1. RbYSe₂O₈ (space group I4̄): r2SCAN electronic dielectric constant 3.22, frequency of the lowest-lying optic mode at the zone centre 84 cm-1, maximum zone-center phonon frequency with LO-TO splitting 932 cm-1
2. Cu₃SbSe₃ (space group Pnma): HSE06 with spin-orbit coupling where it matters, at 300 K hole density-of-states effective mass (HSE06) 0.66 m_e